Relaxed structures from a DFT study of these cases:
- bis(ethylcyclopentadienyl)ruthenium adsorbed on a full inhibitor layer of butylsilane (bound by SiH3(nBu) → SiC4H10* + H2; 6.3 per nm²) on bare Ru(0001)
- the reaction Ru(EtCp)2 → C14H17Ru* + H* (by C-H scission; Ru(EtCp)2 = bis(ethylcyclopentadienyl)ruthenium) at a full inhibitor layer of butylsilane (bound by SiH3(nBu) → SiC4H10* + H2; 6.3 per nm²) on bare Ru(0001)
- the reaction [C4H9Si]H* + Ru(EtCp)2 → [C4H9Si]Ru(EtCp)* + EtCpH (Ru(EtCp)2 = bis(ethylcyclopentadienyl)ruthenium) at a full inhibitor layer of butylsilane (bound by SiH3(nBu) → SiC4H10* + H2; 6.3 per nm²) on bare Ru(0001)
- bis(ethylcyclopentadienyl)ruthenium adsorbed on a full inhibitor layer of butylsilane (bound by SiH3(nBu) → SiC4H10* + H2; 6.3 per nm²), less one molecule per cell, on bare Ru(0001)
- the reaction Ru(EtCp)2 → C14H17Ru* + H* (by C-H scission; Ru(EtCp)2 = bis(ethylcyclopentadienyl)ruthenium) at a full inhibitor layer of butylsilane (bound by SiH3(nBu) → SiC4H10* + H2; 6.3 per nm²), less one molecule per cell, on bare Ru(0001)
- the reaction [C4H9Si]H* + Ru(EtCp)2 → [C4H9Si]Ru(EtCp)* + EtCpH (Ru(EtCp)2 = bis(ethylcyclopentadienyl)ruthenium) at a full inhibitor layer of butylsilane (bound by SiH3(nBu) → SiC4H10* + H2; 6.3 per nm²), less one molecule per cell, on bare Ru(0001)

They can include metastable forms and reference structures, such as a clean host or a free molecule. Learned potentials proposed many of the starting structures, and made any amorphous part.

A slab (C50H108Ru101Si9), relaxed in r2SCAN+rVV10 with the first 50 atoms held:
268
Lattice="13.485 0 0 -6.7425 11.6784 0 0 0 35" pbc="T T F"
Ru 0 1.557 6
Ru 2.697 1.557 6
Ru 5.394 1.557 6
Ru 8.091 1.557 6
Ru 10.788 1.557 6
Ru -1.349 3.893 6
Ru 1.348 3.893 6
Ru 4.045 3.893 6
Ru 6.742 3.893 6
Ru 9.439 3.893 6
Ru -2.697 6.229 6
Ru 0 6.229 6
Ru 2.697 6.229 6
Ru 5.394 6.229 6
Ru 8.091 6.229 6
Ru -4.046 8.564 6
Ru -1.349 8.564 6
Ru 1.348 8.564 6
Ru 4.045 8.564 6
Ru 6.742 8.564 6
Ru -5.394 10.9 6
Ru -2.697 10.9 6
Ru 0 10.9 6
Ru 2.697 10.9 6
Ru 5.394 10.9 6
Ru 1.348 0.779 8.126
Ru 4.045 0.779 8.126
Ru 6.742 0.779 8.126
Ru 9.439 0.779 8.126
Ru 12.136 0.779 8.126
Ru 0 3.114 8.126
Ru 2.697 3.114 8.126
Ru 5.394 3.114 8.126
Ru 8.091 3.114 8.126
Ru 10.788 3.114 8.126
Ru -1.349 5.45 8.126
Ru 1.348 5.45 8.126
Ru 4.045 5.45 8.126
Ru 6.742 5.45 8.126
Ru 9.439 5.45 8.126
Ru -2.697 7.786 8.126
Ru 0 7.786 8.126
Ru 2.697 7.786 8.126
Ru 5.394 7.786 8.126
Ru 8.091 7.786 8.126
Ru -4.046 10.121 8.126
Ru -1.349 10.121 8.126
Ru 1.348 10.121 8.126
Ru 4.045 10.121 8.126
Ru 6.742 10.121 8.126
Ru -0.003 1.541 10.238
Ru 10.793 1.549 10.232
Ru 2.703 1.557 10.248
Ru 5.405 1.568 10.242
Ru 8.094 1.553 10.204
Ru -1.363 3.904 10.233
Ru 1.356 3.891 10.223
Ru 4.063 3.891 10.189
Ru 6.726 3.888 10.239
Ru 9.447 3.91 10.223
Ru -2.682 6.23 10.202
Ru -0.017 6.22 10.244
Ru 2.702 6.239 10.23
Ru 5.385 6.239 10.239
Ru 8.094 6.224 10.242
Ru -4.041 8.581 10.243
Ru -1.361 8.571 10.233
Ru 4.062 8.556 10.189
Ru 6.728 8.563 10.243
Ru -2.692 10.899 10.223
Ru -0.005 10.89 10.212
Ru 2.693 10.899 10.241
Ru 5.391 10.91 10.225
Ru 1.348 8.561 10.25
Ru -5.389 10.901 10.252
Ru 6.815 0.707 12.294
Ru 9.395 0.747 12.298
Ru 2.693 3.109 12.298
Ru 8.107 3.058 12.316
Ru 10.761 3.085 12.349
Ru 1.359 5.438 12.331
Ru 4.025 5.415 12.338
Ru -2.718 7.757 12.347
Ru 8.102 7.77 12.344
Ru -4.026 10.104 12.346
Ru 3.985 10.066 12.308
Ru -1.34 10.153 12.333
Ru 1.343 10.156 12.3
Ru 4.029 0.733 12.373
Ru 1.364 0.762 12.384
Ru 12.112 0.781 12.366
Ru 0.027 3.082 12.362
Ru 5.385 3.104 12.398
Ru -1.364 5.448 12.399
Ru 6.758 5.422 12.401
Ru 9.435 5.433 12.36
Ru 0 7.772 12.404
Ru 2.707 7.784 12.375
Ru 5.37 7.783 12.353
Ru 6.746 10.097 12.405
H 10.811 1.618 13.389
H 3.977 3.901 13.401
H -2.764 6.276 13.43
H 2.8 9.334 13.435
H 8.217 2.791 13.962
H 1.415 5.329 14.028
H 8.169 7.666 14.044
H 4.011 0.636 14.102
Si 5.542 1.456 14.081
Si 1.414 2.457 14.139
Si -1.346 3.826 14.094
Si 8.129 4.592 14.116
Si 5.328 6.229 14.103
Si 1.363 7.045 14.137
Si -1.416 8.641 14.093
Si -5.346 9.406 14.143
Si 5.272 10.847 14.063
H 1.394 0.778 14.162
H 2.674 11.514 15.117
H 10.386 1.175 15.678
H 3.108 2.972 15.732
H 7.139 1.716 15.802
C 2.018 3.044 15.833
H 1.806 4.12 15.758
C 4.645 10.96 15.84
C 10.118 0.14 15.906
C 6.125 1.3 15.865
C -1.668 3.498 15.928
H 4.007 5.361 15.911
C 4.982 5.864 15.936
H -2.812 7.9 15.89
C -1.845 8.417 15.929
H 6.27 0.226 16.027
H 10.736 3.336 15.979
C 8.157 4.375 15.986
C 1.415 6.979 16.016
C 7.963 9.316 16.015
H 6.997 8.804 16.123
H -1.215 2.525 16.158
H 8.89 3.597 16.226
H 7.187 3.931 16.239
H 4.443 9.937 16.184
H 5.691 5.101 16.268
H 2.259 6.343 16.299
H 0.518 6.408 16.283
H -2.581 10.414 16.304
H -6.098 11.384 16.334
H 7.801 6.455 16.444
H -1.146 7.703 16.372
H -4.774 8.618 16.405
H 0.8 9.035 16.364
H 4.334 7.829 16.546
H 5.407 11.374 16.504
H -1.689 5.517 16.679
H 9.443 5.933 16.746
H 5.121 2.964 16.828
C 8.395 5.62 16.833
C 1.444 8.276 16.825
H 2.453 8.699 16.808
C -1.957 9.664 16.805
C 4.952 7.013 16.937
H -0.97 10.126 16.918
C -5.546 10.593 16.852
C 5.385 1.922 17.046
C -1.275 4.542 16.965
H -0.189 4.663 16.984
H -4.53 10.979 16.971
H 5.957 7.429 17.058
H 4.436 1.398 17.212
C 1.611 2.55 17.217
C 9.399 0.078 17.252
H 8.632 0.857 17.266
H 0.526 2.439 17.302
H 2.121 10.808 17.325
H 2.032 1.557 17.397
H 7.154 2.444 18.133
H 1.667 4.511 18.082
H -3.514 8.907 18.074
H 6.328 9.853 18.053
H 3.188 3.656 18.163
H 3.414 6.203 18.195
H -0.007 7.579 18.232
C -2.522 9.353 18.19
C 7.306 10.321 18.218
C 6.232 1.879 18.317
C 2.107 3.527 18.284
H 10.639 3.997 18.319
H 6.993 5.057 18.348
C 8.038 5.383 18.296
C 4.43 6.594 18.307
C 0.996 8.017 18.264
H 10.868 1.173 18.414
C -1.766 4.177 18.361
C 10.303 0.237 18.464
H 6.549 0.846 18.501
H 4.282 11.098 18.539
H -0.195 0.637 18.622
H -1.32 3.22 18.661
H 8.63 4.548 18.683
H 5.029 5.757 18.682
H 1.637 7.244 18.702
H -1.903 8.582 18.663
H 7.91 9.572 18.741
H -3.189 11.369 18.652
H 7.672 7.456 18.785
H 0.369 10.039 18.758
H 3.908 8.603 18.935
H -1.894 6.201 19.113
C -2.609 10.564 19.109
C -6.345 11.539 19.112
C 8.241 6.608 19.173
H 9.294 6.899 19.203
C 0.982 9.236 19.175
C 4.444 7.73 19.319
H 1.985 9.639 19.328
H -1.618 10.965 19.333
H 9.722 0.247 19.389
H 1.362 0.296 19.37
H 5.233 3.474 19.4
C -1.463 5.24 19.406
H -0.385 5.384 19.52
H 5.466 8.048 19.542
C 5.536 2.433 19.55
H 8.971 2.344 19.671
C 1.797 3.123 19.718
H 4.635 1.861 19.784
H 0.724 2.975 19.869
H 2.3 2.193 19.987
H 6.633 11.273 20.044
H -3.086 10.31 20.059
H 7.917 6.43 20.2
H 0.571 8.981 20.156
H 3.973 7.44 20.26
H 6.196 2.397 20.421
H 2.13 3.891 20.421
H -1.875 4.969 20.379
C 9.361 2.75 20.592
H 11.324 1.691 20.828
C 10.604 2.4 21.207
H 7.773 4.199 21.218
H 4.121 10.971 21.262
C 8.729 3.734 21.41
H 3.116 9.549 21.529
H 1.193 11.018 21.58
C 3.934 10.141 21.945
H 4.82 9.505 21.966
H 9.55 6.735 22.241
C 10.729 3.169 22.404
H 6.147 1.124 22.509
C 9.567 3.997 22.541
C 1.295 11.599 22.484
Ru 8.968 1.895 22.554
C 7.088 0.872 22.973
H -2.437 6.273 23.044
H 11.559 3.138 23.095
C -3.515 6.378 23.183
C 3.594 10.65 23.338
C 2.404 11.557 23.391
C 9.342 5.04 23.585
H 8.268 5.167 23.746
H 4.453 11.177 23.765
H -3.686 7.14 23.945
H 3.405 9.794 23.998
C 7.602 1.423 24.186
C 8.867 0.813 24.44
H 9.765 4.703 24.535
H 7.121 2.172 24.798
H 9.513 1.016 25.282

A slab (C50H108Ru101Si9), relaxed in r2SCAN+rVV10 with the first 50 atoms held:
268
Lattice="13.485 0 0 -6.7425 11.6784 0 0 0 35" pbc="T T F"
Ru 0 1.557 6
Ru 2.697 1.557 6
Ru 5.394 1.557 6
Ru 8.091 1.557 6
Ru 10.788 1.557 6
Ru -1.349 3.893 6
Ru 1.348 3.893 6
Ru 4.045 3.893 6
Ru 6.742 3.893 6
Ru 9.439 3.893 6
Ru -2.697 6.229 6
Ru 0 6.229 6
Ru 2.697 6.229 6
Ru 5.394 6.229 6
Ru 8.091 6.229 6
Ru -4.046 8.564 6
Ru -1.349 8.564 6
Ru 1.348 8.564 6
Ru 4.045 8.564 6
Ru 6.742 8.564 6
Ru -5.394 10.9 6
Ru -2.697 10.9 6
Ru 0 10.9 6
Ru 2.697 10.9 6
Ru 5.394 10.9 6
Ru 1.348 0.779 8.126
Ru 4.045 0.779 8.126
Ru 6.742 0.779 8.126
Ru 9.439 0.779 8.126
Ru 12.136 0.779 8.126
Ru 0 3.114 8.126
Ru 2.697 3.114 8.126
Ru 5.394 3.114 8.126
Ru 8.091 3.114 8.126
Ru 10.788 3.114 8.126
Ru -1.349 5.45 8.126
Ru 1.348 5.45 8.126
Ru 4.045 5.45 8.126
Ru 6.742 5.45 8.126
Ru 9.439 5.45 8.126
Ru -2.697 7.786 8.126
Ru 0 7.786 8.126
Ru 2.697 7.786 8.126
Ru 5.394 7.786 8.126
Ru 8.091 7.786 8.126
Ru -4.046 10.121 8.126
Ru -1.349 10.121 8.126
Ru 1.348 10.121 8.126
Ru 4.045 10.121 8.126
Ru 6.742 10.121 8.126
Ru -0.002 1.541 10.239
Ru 10.791 1.549 10.23
Ru 2.704 1.557 10.248
Ru 5.405 1.568 10.242
Ru 8.094 1.554 10.205
Ru -1.363 3.905 10.233
Ru 1.356 3.891 10.221
Ru 4.063 3.892 10.188
Ru 6.726 3.888 10.24
Ru 9.446 3.91 10.222
Ru -2.681 6.229 10.203
Ru -0.018 6.22 10.246
Ru 2.702 6.239 10.229
Ru 5.385 6.24 10.238
Ru 8.094 6.225 10.241
Ru -4.041 8.582 10.243
Ru -1.361 8.571 10.232
Ru 4.062 8.557 10.191
Ru 6.728 8.563 10.243
Ru -2.692 10.9 10.224
Ru -0.004 10.889 10.211
Ru 2.694 10.899 10.242
Ru 5.391 10.91 10.225
Ru 1.348 8.561 10.25
Ru -5.389 10.901 10.253
Ru 6.817 0.706 12.29
Ru 9.395 0.748 12.3
Ru 2.694 3.11 12.296
Ru 8.107 3.06 12.321
Ru 10.758 3.083 12.346
Ru 1.359 5.438 12.329
Ru 4.025 5.416 12.337
Ru -2.718 7.756 12.344
Ru 8.102 7.772 12.344
Ru -4.025 10.103 12.347
Ru 3.989 10.069 12.314
Ru -1.34 10.153 12.333
Ru 1.343 10.156 12.299
Ru 4.032 0.734 12.375
Ru 1.365 0.762 12.385
Ru 12.111 0.785 12.362
Ru 0.029 3.081 12.362
Ru 5.385 3.105 12.398
Ru -1.364 5.444 12.408
Ru 6.756 5.424 12.399
Ru 9.435 5.435 12.357
Ru 0 7.772 12.404
Ru 2.706 7.783 12.376
Ru 5.37 7.785 12.354
Ru 6.745 10.1 12.406
H 10.801 1.618 13.394
H 3.975 3.902 13.4
H -2.769 6.277 13.43
H 2.8 9.325 13.427
H 8.213 2.816 13.974
H 1.417 5.322 14.021
H 8.17 7.669 14.044
H 4.024 0.645 14.106
Si 5.557 1.459 14.08
Si 1.42 2.456 14.138
Si -1.353 3.801 14.097
Si 8.127 4.61 14.116
Si 5.326 6.232 14.103
Si 1.361 7.041 14.137
Si -1.419 8.64 14.092
Si -5.349 9.407 14.143
Si 5.276 10.864 14.067
H 1.397 0.779 14.164
H 2.655 10.617 15.389
H 9.769 0.641 15.458
H 3.114 2.989 15.723
H 7.172 1.663 15.814
C 2.023 3.05 15.829
H 1.8 4.123 15.754
C 6.146 1.275 15.86
C -1.667 3.412 15.923
H 4.02 5.349 15.916
C 4.981 5.879 15.939
H -2.843 7.909 15.866
C -1.867 8.41 15.921
C 4.719 11.025 15.865
H 6.254 0.195 16.007
H 10.752 3.168 15.969
C 8.175 4.421 15.988
C 1.387 6.942 16.016
C 7.955 9.317 16.016
C 3.226 11.36 15.956
H -1.147 2.469 16.134
H 6.996 8.793 16.121
H 8.956 3.69 16.224
H 0.49 6.355 16.248
H 7.234 3.926 16.258
H 5.709 5.142 16.287
H 2.231 6.305 16.297
H -2.588 10.412 16.3
H -6.152 11.37 16.332
H 12.057 0.118 16.363
H -1.186 7.681 16.366
H -4.776 8.629 16.409
H 0.755 8.985 16.416
H 4.92 10.082 16.387
H 7.701 6.476 16.457
H 4.265 7.831 16.52
H -1.795 5.424 16.685
H 9.381 6.06 16.703
H 5.174 2.954 16.831
C 8.359 5.681 16.824
C -1.973 9.654 16.803
C -5.571 10.597 16.845
C 4.911 7.042 16.922
C 1.388 8.212 16.866
H 2.394 8.638 16.891
H -0.984 10.107 16.925
H -4.562 11.008 16.941
C 5.406 1.901 17.037
C -1.329 4.471 16.965
H -0.25 4.651 16.97
H 5.901 7.494 17.036
H 4.44 1.402 17.182
C 1.629 2.554 17.216
H 0.547 2.432 17.308
H 2.062 1.567 17.396
H 1.614 11.403 17.369
C 2.709 11.406 17.39
H 9.605 1.856 17.745
H 3.008 10.483 17.898
H 1.671 4.52 18.068
H -3.55 8.91 18.051
H 6.338 9.85 18.09
C 9.931 0.917 18.202
H 7.174 2.351 18.155
H 3.2 3.678 18.153
H 3.406 6.197 18.198
H -0.094 7.447 18.201
C -2.554 9.343 18.181
C 7.314 10.331 18.226
H 11.022 0.948 18.271
C 6.231 1.815 18.319
C 2.12 3.54 18.277
C 8.073 5.416 18.298
C 4.409 6.621 18.3
C 0.899 7.9 18.281
H 10.64 3.876 18.363
C -1.773 4.093 18.374
H 7.059 5.006 18.388
H 6.512 0.77 18.494
H -0.216 0.638 18.61
H -3.193 11.37 18.631
H -1.285 3.154 18.665
H 8.743 4.629 18.653
H 5.039 5.806 18.677
H 1.537 7.121 18.714
H -1.95 8.564 18.658
H 7.939 9.599 18.747
H 0.256 9.907 18.797
H 7.547 7.439 18.855
H 3.841 8.621 18.904
H -1.955 6.118 19.11
C -2.642 10.552 19.103
C -6.338 11.562 19.101
H 9.536 0.881 19.22
C 8.215 6.641 19.185
H 9.236 7.029 19.157
C 0.832 9.087 19.23
H 1.366 0.346 19.321
C 4.394 7.766 19.3
H 5.277 3.429 19.414
C -1.478 5.177 19.399
H -1.651 10.932 19.359
C 5.524 2.37 19.545
H -0.403 5.362 19.479
H 5.407 8.111 19.524
H 1.826 9.474 19.457
H 4.587 1.838 19.727
C 1.816 3.147 19.715
H 8.543 2.783 19.864
H 0.744 2.996 19.869
H 2.322 2.22 19.991
H -3.152 10.305 20.037
H 6.674 11.309 20.052
H 7.979 6.409 20.226
H 3.925 7.478 20.244
H 0.358 8.807 20.174
H 6.144 2.276 20.439
H 2.147 3.921 20.41
H -1.851 4.906 20.389
C 8.887 3.097 20.835
H 10.97 2.28 20.925
H 3.286 10.044 20.975
H 4.151 11.577 21.065
H 1.14 11.106 21.291
C 10.168 2.82 21.404
H 4.967 10.061 21.487
C 4.024 10.607 21.548
H 7.138 4.24 21.644
C 8.143 3.865 21.78
C 1.184 11.562 22.269
H 5.904 0.824 22.46
Ru 8.617 1.922 22.645
C 10.206 3.416 22.7
C 6.876 0.629 22.886
C 8.952 4.062 22.944
C 3.585 10.775 22.995
H 8.508 6.789 23.066
C 2.298 11.517 23.17
H 11.042 3.396 23.384
H 3.481 9.785 23.457
H 4.364 11.293 23.563
H -3.398 6.442 23.768
C 9.011 6.359 23.935
C 8.602 4.897 24.132
C 7.328 1.044 24.174
C 8.658 0.558 24.346
H 7.526 4.835 24.314
H 8.755 6.961 24.808
H 6.76 1.612 24.894
H 9.095 4.491 25.019
H 9.276 0.693 25.221
